Calculated properties

Bi₂InTe₄ (R3̄m) by r2SCAN+rVV10 → enthalpy of formation -0.28 eV atom⁻¹